Simulation summary

A neutral nitrogen-on-boron antisite defect in Ga₃BN₂As₂ in Cm (32-atom cell) was studied in r²SCAN, where its largest shift of a host atom equals 0.200 Å.
A neutral O interstitial in Sc3In3Al2N8 in P3m1 (32-atom cell) was studied in r²SCAN, where its largest shift of a host atom equals 0.170 Å.
A neutral copper interstitial in Cs₂ZnSi in Cmcm (32-atom cell) was studied in r²SCAN, where its largest shift of a host atom equals 1.247 Å.
Within HSE, a neutral native thallium interstitial in Cs₄TlCl₅ in I4 (40-atom cell) is found to have a largest shift of a host atom of 1.496 Å.
Within r²SCAN, a neutral native lithium interstitial in KLi₂As in R3̄m (52-atom cell) is found to have a largest shift of a host atom of 0.718 Å.
A neutral oxygen interstitial in Sn₃GeSi₂ in I4̄m2 (30-atom cell) was studied in GGA-PBEsol, where its largest shift of a host atom equals 0.587 Å.
A neutral native oxygen interstitial in MgCrO₄ (magnesium chromate) in C2/m (24-atom cell) was studied in HSE, where its largest shift of a host atom equals 0.516 Å.
A neutral native selenium interstitial in LaSnSe in I4/mmm (30-atom cell) was studied in r²SCAN, where its largest shift of a host atom equals 3.544 Å.